Simulation summary

formula & space group & system & theory & remark & result \\
\hline
Ge2N2O & Cmc21 & -1.2% uniaxial strain along [001] & PBE+D3 & - & electron effective mass 0.33 m₀ \\
Zr4TiN5 & C2/m & (001)-plane biaxial strain: -1.5% & DFT (PBE) & - & d_max from Ti to its first coordination shell 2.225 angstrom; strain perpendicular to the (001) plane 0.966 % \\
BiRuSc2O6 & R3 & - & SevenNet-l3i5 (machine-learned potential) & without LO-TO splitting & highest Γ-point phonon frequency 553 cm^-1 \\
AgCo2Ni & Pmm2 & - & DFT (PBE) & - & total magnetic moment per atom 1.01 μ_B/atom \\
Al2PAs & R3m & ε = +3% along [0001], all other strain components zero & PET-OMAD-S (machine-learned potential) & - & strain energy 8.504 meV/atom; uniaxial stress (tension positive) 4.109 GPa \\
Ru4CuAl5 & P-6m2 & fixed Ag4CuAl5 cell & DFT (PBE) & - & electronic density of states near the Fermi level (within about 0.2 eV) 0.690 states/eV per atom \\
CuAu-I ordered InGaAs2 & P-4m2 & - & PET-MAD-S 1.6 (machine-learned potential) & - & average volume per atom 25.6 Å³ per atom \\
Pt2CoPdGe2Si2 & Pm & - & MACE-MPA-0 (machine-learned potential) & without LO-TO splitting & highest Γ-point phonon frequency 349 cm^-1 \\
HfZrW3Ti3Si8 & Pmm2 & (001)-plane biaxial strain: -1.2% & PET-OMAD-S (machine-learned potential) & - & average volume per atom 15.2 Å³ per atom \\
WMo3SSe7 & - & isolated sheet, biaxially strained in plane by +2% & DFT (PBE) & doubtful & electron affinity 4.22 eV \\
HfTiGeSi3 & C2 & (001)-plane biaxial strain: +2.4% & PET-MAD-S 1.6 (machine-learned potential) & - & strain energy 13.29 meV/atom; mean in-plane stress σ∥ (positive = tensile) 5.425 GPa \\
CoPd2Pt & P2/m & - & DFT (PBE) & - & total magnetic moment per atom 0.72 μ_B/atom \\
Ge2Ga2Te5 & P-3m1 & (0001)-plane biaxial strain: +2.4%, cell clamped out of plane & rev-vdW-DF2 & - & average nearest-neighbour interatomic distance 2.873 angstrom; minimum first-shell distance around Te 2.779 angstrom; d_max from Te to its first coordination shell 3.140 angstrom \\
Mo2SSe3 & - & isolated sheet & HSE06 hybrid DFT & - & theoretical bandgap 2.01 eV \\
AsGa2AlP4 & P-4m2 & fixed InGa2AlP4 cell & PBEsol+D3(BJ) & - & N(EF) 0.210 states/eV per atom \\
Li6ZnO4 & P42/nmc & +1.5% biaxial strain in the (001) plane & DFT (PBE) & - & strain perpendicular to the (001) plane -0.747 % \\